Simulation summary

crystal & symmetry & case & theory & remark & maximum zone-center phonon frequency (no LO-TO splitting) [cm-1] & measured \\
\hline
Cu2HfAs2 & P-3m1 & - & WC & without LO-TO splitting & 230 & - \\
Rb2ZrCl2Br4 & No. 12 & - & r²SCAN & without LO-TO splitting & 305 & - \\
Pb3GeS3Se & No. 47 & lattice fixed to that of SnPb3S3Se & r²SCAN & without LO-TO splitting & 193 & - \\
Mg3VO4 & P2/c & - & PET-OMat-S (machine-learned potential) & without LO-TO splitting & 557 & - \\
GaAsSiS & No. 156 & - & rev-vdW-DF2 & without LO-TO splitting & 444 & - \\
ZrNb5 & No. 12 & - & r²SCAN & without LO-TO splitting & 202 & - \\
RbCu3SSe & No. 156 & - & r²SCAN & without LO-TO splitting & 407 & - \\
V2Se3 & No. 167 & - & r²SCAN & not the ground state; doubtful; without LO-TO splitting & 306 & - \\
S & No. 154 & - & r2SCAN+D3(BJ) & without LO-TO splitting & 507 & S (orthorhombic (rhombic), Fddd): highest zone-centre phonon = 477 cm⁻¹ (100 K, Raman-active Ag internal mode, Raman scattering) \\
CdZn7Se2Te6 & No. 25 & biaxially strained by -1.6% in the (010) plane & PBEsol & without LO-TO splitting & 208 & - \\
ZrPd5 & No. 65 & - & r²SCAN & without LO-TO splitting & 201 & - \\
Hg2Zn2SSe3 & R3m & - & MACE-MPA-0 (machine-learned potential) & without LO-TO splitting & 260 & - \\
In4Al3As2Sb5 & No. 160 & +3% [0001] uniaxial strain, lateral dimensions fixed & PBEsol & without LO-TO splitting & 327 & - \\
ordered PbS0.8Te0.2 & No. 166 & - & PET-OMat-S (machine-learned potential) & without LO-TO splitting & 220 & - \\
Ga5PAs3Sb & No. 44 & - & PBEsol & without LO-TO splitting & 339 & - \\
LuBi2O4Cl & No. 123 & lattice fixed to that of SmBi2O4Cl & PET-OMat-S (machine-learned potential) & without LO-TO splitting & 515 & - \\
KLiZnTe2 & No. 156 & - & PBEsol & without LO-TO splitting & 339 & - \\
RaPbTeO6 & No. 149 & - & PBEsol & without LO-TO splitting & 642 & - \\
RbCsHg2As2 & No. 164 & - & r²SCAN & without LO-TO splitting & 142 & - \\
Ca2AlNO2 & Cmc21 & - & r²SCAN & without LO-TO splitting & 821 & - \\
RbYSeTe & No. 160 & - & LDA & without LO-TO splitting & 199 & - \\
RuIn3 & P42/mnm & +3.6% shear strain between [001] and [110] & PET-MAD-S 1.6 (machine-learned potential) & without LO-TO splitting & 244 & - \\
Y3SbS2 & Immm & - & r²SCAN & without LO-TO splitting & 267 & - \\
PbZn3Se4 & No. 215 & - & r²SCAN & without LO-TO splitting & 184 & - \\